Simulation summary

| crystal | case | method | remark | ¹⁷O C_Q [MHz] |
|---|---|---|---|---|
| amorphous-phase InGaZnO4 | O atom (bonded to 1 In, 1 Ga and 1 Zn; to 1 In and 2 Ga without the defect; 3.98 Å from the defect) at an O vacancy (charge +2; the missing O was bonded to 1 Ga and 2 Zn; nearest metals Zn at 2.2 Å, Ga at 2.5 Å, Zn at 2.8 Å, Ga at 3.1 Å and Ga at 3.5 Å) | HSE06 on r²SCAN geometries | such values missed their lab check; a learned potential made the glass | 5.28 |